Simulation summary

* tetragonal ordered Mg₀.₆Zn₀.₄Se in I4̄m2: HSE06 theoretical smallest direct gap 3.027 eV